At the transition-state theory on optB88-vdW//r2SCAN+rVV10 level, tricarbonyl(2,3-dimethylbutadiene)ruthenium adsorbed on a full inhibitor layer of (dimethylamino)trimethylsilane (bound by SiMe3(NMe2) + H* → SiC3H9* + C2H7N; 2.8 per nm²) on amorphous SiO2 with 4.1 OH per nm² (1.45 nm² cell, gas at 10 Pa) (remark: not checked against measurements; one patch of a glass that a learned potential made; the slab has a lower form; with estimated vibrations) shows a lg θeq for molecular adsorption at 250 °C, with no reactions considered of -7.9.